* Ag2 Nb5 (I4/mmm): DFT-PBEsol DOS near E_F (about ±0.2 eV) 0.859 states/eV per atom
* Co2 Fe1 Se4 (C2/m): DFT-PBEsol DOS near E_F (about ±0.2 eV) 0.675 states/eV per atom, spin polarisation near the Fermi level -15.25 %, largest single-site spin moment (m_max) 0.968 Bohr magnetons
* C1 Hf1 N3 Ti3 (P4/mmm): hybrid DFT (HSE06) DOS near E_F (about ±0.2 eV) 0.294 states/eV per atom, Hill shear modulus 200.6 GPa, Hill Young's modulus E_H 489.1 GPa, C11 593.4 GPa, C12 157.2 GPa, C13 140.7 GPa
* Ge1 Hf2 Nb1 Si2 (Cmmm): optB88-vdW (remark: doubtful) DOS near E_F (about ±0.2 eV) 0.490 states/eV per atom
* Fe3CoSi4 (R3): PBEsol+SOC DOS near E_F (about ±0.2 eV) 0.814 states/eV per atom, largest single-site spin moment (m_max) 0.503 Bohr magnetons, magnitude of the largest atomic orbital magnetic moment 0.013 Bohr magnetons
* Ti (P6/mmm), -0.5% uniaxial strain along [0001]: TPSS (remark: doubtful: the average over energy may be far from the value at the Fermi level itself, and can even change the other way) DOS near E_F (about ±0.2 eV) 0.969 states/eV per atom
* Cr1 Ir6 Ru2 (C2/m), -0.8% (001) biaxial strain: r2SCAN-L DOS near E_F (about ±0.2 eV) 0.934 states/eV per atom
* Hf2 Se4 Ta1 Te2 (C2/m): r2SCAN+D3(BJ) DOS near E_F (about ±0.2 eV) 0.339 states/eV per atom
* cubic ZrCuF6: LAK (remark: doubtful: the average over energy may be far from the value at the Fermi level itself, and can even change the other way) DOS near E_F (about ±0.2 eV) 0.544 states/eV per atom
* TiOCl (Pmmn), -2.25% uniaxial strain along [010], other dimensions held: rev-vdW-DF2 (remark: doubtful: the average over energy may be far from the value at the Fermi level itself, and can even change the other way) DOS near E_F (about ±0.2 eV) 0.502 states/eV per atom
* Se1 Te1 (C2/m), +1% (001) biaxial strain: r2SCAN+rVV10 DOS near E_F (about ±0.2 eV) 0.287 states/eV per atom, mean carrier speed at the Fermi energy 7.947 10⁵ m/s
* Ni1 Sc1 (Pm-3m): hybrid DFT (HSE06) DOS near E_F (about ±0.2 eV) 0.481 states/eV per atom, mean carrier speed at the Fermi energy 8.393 10⁵ m/s
* HfTa2SiC4 (P3m1): DFT-PBEsol DOS near E_F (about ±0.2 eV) 0.532 states/eV per atom, Hill shear modulus 63.61 GPa, Hill Young's modulus E_H 171.9 GPa, C11 305.8 GPa, C12 133.4 GPa, C13 151.8 GPa
* Ni4 Pt1 Ti1 (F-43m), P = 10 GPa: DFT-PBEsol DOS near E_F (about ±0.2 eV) 0.960 states/eV per atom
* Al2 Co1 Cu4 (I4mm): BEEF-vdW DOS near E_F (about ±0.2 eV) 0.641 states/eV per atom, spin polarisation near the Fermi level -48.16 %, largest single-site spin moment (m_max) 1.680 Bohr magnetons
* Fe1 Ge2 Lu1 (Cmcm), (001)-plane biaxial strain: -4.5%, cell clamped out of plane: hybrid DFT (HSE06) (remark: doubtful: the k-mesh, or the interpolation on it, may be too coarse) DOS near E_F (about ±0.2 eV) 0.525 states/eV per atom
* cubic TiAl3, -1.5% (001) biaxial strain: rSCAN DOS near E_F (about ±0.2 eV) 0.543 states/eV per atom, mean carrier speed at the Fermi energy 5.393 10⁵ m/s, energy relative to the unstrained structure 5.824 meV/atom, average in-plane stress (tensile positive) -3.839 GPa
* L12 Pt3Al: DFT (LDA) DOS near E_F (about ±0.2 eV) 0.673 states/eV per atom, mean carrier speed at the Fermi energy 3.838 10⁵ m/s
* C4 Ta1 Ti5 (P3m1): r2SCAN+D3(BJ)-ATM DOS near E_F (about ±0.2 eV) 0.336 states/eV per atom, spin polarisation near the Fermi level 10.97 %, largest single-site spin moment (m_max) 0.291 Bohr magnetons
* VSiO2 (R-3m): DFT (r2SCAN) DOS near E_F (about ±0.2 eV) 0.626 states/eV per atom, mean carrier speed at the Fermi energy 3.733 10⁵ m/s
* Cl6 Hf2 Li1 (P-31m), P = 0.5 GPa: revTPSS DOS near E_F (about ±0.2 eV) 0.776 states/eV per atom
* Mn3 Ta5 (P4/mmm): DFT-PBEsol DOS near E_F (about ±0.2 eV) 0.370 states/eV per atom
* Al1 C1 V2 (R-3m): hybrid DFT (HSE06) DOS near E_F (about ±0.2 eV) 0.632 states/eV per atom
* Co1 Ni1 Ru4 Ta2 (P4/mmm), -1% uniaxial deformation along [001]: DFT (r2SCAN) DOS near E_F (about ±0.2 eV) 0.955 states/eV per atom, uniaxial stress (tension positive) -1.603 GPa
* Ag7 Ga2 (P-3m1), +1% uniaxial deformation along [0001]: DFT-PBEsol DOS near E_F (about ±0.2 eV) 0.267 states/eV per atom, energy relative to the unstrained structure 0.492 meV/atom, uniaxial stress (tension positive) 1.031 GPa
* Fe2 Ga1 La1 (P63/mmc), at the lattice parameters of LaFe2Si: DFT (r2SCAN) DOS near E_F (about ±0.2 eV) 0.528 states/eV per atom, spin polarisation near the Fermi level 29.95 %, Hill shear modulus 37.22 GPa, Hill Young's modulus E_H 99.20 GPa, C11 205.1 GPa, C12 91.25 GPa
* Cr2 V2 W1 (R-3m): DFT-PBEsol DOS near E_F (about ±0.2 eV) 0.584 states/eV per atom, Hill shear modulus 93.99 GPa, Hill Young's modulus E_H 250.8 GPa, C11 372.9 GPa, C12 177.3 GPa, C13 207.2 GPa
* Al1 Ti5 W4 (P4/mmm): DFT-PBEsol DOS near E_F (about ±0.2 eV) 1.215 states/eV per atom
* hcp Fe: DFT (r2SCAN) DOS near E_F (about ±0.2 eV) 1.141 states/eV per atom, mean carrier speed at the Fermi energy 3.754 10⁵ m/s
* Sn1 W3 (Pm-3n): DFT-PBEsol DOS near E_F (about ±0.2 eV) 0.534 states/eV per atom
* Al3 Co2 Pd1 Zr3 (P-62m): TPSS DOS near E_F (about ±0.2 eV) 0.553 states/eV per atom
* Mo1 Os3 (Pmmn), +1.5% (100) biaxial strain: DFT-PBEsol DOS near E_F (about ±0.2 eV) 0.758 states/eV per atom, energy relative to the unstrained structure 14.51 meV/atom, average in-plane stress (tensile positive) 10.54 GPa